compound & symmetry & functional & result \\
\hline
Fe$_{6}$Ge$_{4}$Li & R$\bar{3}$m, no. 166 & DFT-r2SCAN & average Bader volume of Li 3.4 Å3; average Bader volume of Fe 11.7 Å3; average Bader volume of Ge 17.8 Å3 \\
Ba3Pt7B2 & R-3m & DFT-r2SCAN & average Bader volume of Ba 21.8 Å3; average Bader volume of Pt 20.6 Å3; average Bader volume of B 6.6 Å3 \\
La$_{3}$MgN & Pm$\bar{3}$m, no. 221 & r²SCAN+rVV10 & average Bader volume of La 29.1 Å3; average Bader volume of Mg 34.6 Å3; average Bader volume of N 15.5 Å3 \\
monoclinic lithium hexafluorozirconate & P2$_{1}$/c, no. 14 & DFT-r2SCAN & average Bader volume of Li 3.0 Å3; average Bader volume of Zr 9.3 Å3; average Bader volume of F 13.3 Å3 \\